1. PbSiO3 (space group Pm-3m), N(O), 1-in-24 replacement: SevenNet-0 (machine-learned potential) substitution energy 3.82 eV
2. SnCuO2 (space group P4mm): r2SCAN+D3(BJ) density of states within about 0.2 eV of the Fermi level 0.353 states/eV per atom, mean Fermi velocity 3.885 10⁵ m/s
3. In3PSb2 (space group Imm2): SevenNet-0 (machine-learned potential) formation energy -0.12 eV per atom
4. Hf2Ni3Si4 (space group Cmce): GGA-PBEsol formation energy -0.84 eV per atom
5. InAlO3 (space group R32): PBE0@PBE theoretical widest gap near the Fermi level 4.617 eV, theoretical gap between filled and empty levels 4.617 eV
6. AlWCN (space group P3m1), Vac(C)×, relative to the pure elements, supercell of 36 atoms: GGA-PBE formation energy 0.67 eV
7. MgSc3Ag4 (space group Im-3m): GGA-PBE density 6.137 g/cm³, mean distance to the nearest neighbour 2.961 Å, lattice constant a 6.837 Å, mean distance from Sc to its 8 nearest neighbours 2.961 Å, mean distance from Mg to its 8 nearest neighbours 2.961 Å
8. BeSnAs2 (space group R3m), (11-20) face, film thickness 8.0 Å: GGA-PBE mean distance to the nearest neighbour 2.355 Å, distance between the film's outermost nuclei 6.667 Å, shortest distance between two atoms 2.215 Å
9. MoAs, (001)-oriented slab, thickness ≈ 10 Å, Fe substituted for the outermost Mo: GGA-PBE net magnetic moment 0.40 μB per atom
10. CuPt-type In0.5Al0.5P, (11-20) face, film thickness 10.0 Å: r²SCAN (remark: doubtful: it includes the strain energy of another functional's geometry) surface energy 0.82 J/m²
11. Y4Bi2NbSbO14 (space group C2/m): HSE06@PBE theoretical band gap 3.30 eV
12. ordered Hf0.5Zr0.5O2 (space group P21), (100) face, film thickness 10.2 Å: r²SCAN surface energy 1.80 J/m²